Computed values

CaMg2P2 (P-3m1, No. 164), H_i
functional: r2SCAN, against HSE06's band edges
defect's donor level, below the conduction-band bottom: 0.89 eV
defect's deepest level, from the nearer band edge: 0.89 eV
defect's acceptor level, above the valence-band top: 1.20 eV
formation energy of interstitial H⁺ at the valence-band top: 0.64 eV